Calculated properties

PET-OMat-S (machine-learned potential) run on Ag3Cd (Pnnm), -0.5% biaxial strain in the (100) plane finished: energy relative to the unstrained cell = 0.280 meV/atom, mean in-plane stress, positive in tension = -0.486 GPa